1. rammelsbergite (NiAs2): DFT (r2SCAN) net moment 0.00 μB per atom
2. strontium nickel tantalum oxide (Sr2NiTaO6) (C2/c): r²SCAN+U (remark: the magnetic order is undecided) net moment 0.00 μB per atom
3. gadolinium ruthenium hydride (Gd2RuH6) (Fm-3m): DFT (r2SCAN) net moment 1.73 μB per atom
4. Pb2P2O7 (C2/m): DFT (PBE) net moment 0.00 μB per atom
5. manganese sulfide (MnS3) (P21/m): DFT (PBE) net moment 0.00 μB per atom
6. scheelite YNbO4: r²SCAN+rVV10 net moment 0.00 μB per atom
7. magnesium zinc oxide (MgZn3O4) (Cm): DFT (r2SCAN) net moment 0.00 μB per atom
8. potassium niobium chloride (K2Nb3Cl9) (C2/m): HSEsol net moment 0.00 μB per atom